{"formula": "face-centered cubic ruthenium metal", "case": "(111) surface, 11.0 Å film", "xc": "LDA", "average DOS within approximately ±0.2 eV of the Fermi level [states/eV per atom]": 1.297}
{"formula": "Pt3S2Se4", "sg": "C2/m", "xc": "PBE", "remark": "doubtful", "average DOS within approximately ±0.2 eV of the Fermi level [states/eV per atom]": 0.153}